{"formula": "ordered Sr₃.₅Ca₀.₅MnFe₃O₁₂", "sg": "Amm2", "xc": "HSE06", "highest Fe on-site moment magnitude within atom-centered spheres [Bohr magnetons]": 3.54, "highest Mn on-site moment magnitude within atom-centered spheres [Bohr magnetons]": 2.81}
{"formula": "FePdO₄ (iron palladium oxide)", "sg": "I4₁md", "xc": "HSE06", "highest Fe on-site moment magnitude within atom-centered spheres [Bohr magnetons]": 3.51}
{"formula": "CrV(PO4)2", "sg": "P1", "xc": "HSE06", "highest Cr on-site moment magnitude within atom-centered spheres [Bohr magnetons]": 2.53, "highest V on-site moment magnitude within atom-centered spheres [Bohr magnetons]": 1.49}
{"formula": "InPa₂Se₆ (indium protactinium selenide)", "sg": "C2/m", "xc": "HSE06", "highest Pa on-site moment magnitude within atom-centered spheres [Bohr magnetons]": 0.50}
{"formula": "Na₂Cu₂PoO₆", "sg": "C2/m", "xc": "HSE06", "highest Cu on-site moment magnitude within atom-centered spheres [Bohr magnetons]": 0.73, "highest O on-site moment magnitude within atom-centered spheres [Bohr magnetons]": 0.11}
{"formula": "LaTi₃O₇ (lanthanum titanium oxide)", "sg": "P2₁/m", "xc": "HSE06", "highest Ti on-site moment magnitude within atom-centered spheres [Bohr magnetons]": 0.52}
{"formula": "V₅O₁₂ (vanadium oxide)", "sg": "P2₁/c", "xc": "HSE06", "highest V on-site moment magnitude within atom-centered spheres [Bohr magnetons]": 0.72}
{"formula": "Na₂PbUCl₈ (sodium lead uranium chloride)", "sg": "P2/m", "xc": "HSE06", "highest U on-site moment magnitude within atom-centered spheres [Bohr magnetons]": 1.88}